Simulation summary

Crystal & Theory & Remark & Adsorption energy (negative if bound) [eV] & Formation energy (against CH4(g) and H2(g)) [eV] \\
\hline
CH2CCHCCH adsorbed on Al/Ni-terminated NiAl(110) & optB88-vdW//rev-vdW-DF2 & the same calculation in rev-vdW-DF2 missed its lab check & -2.79 & 6.44 \\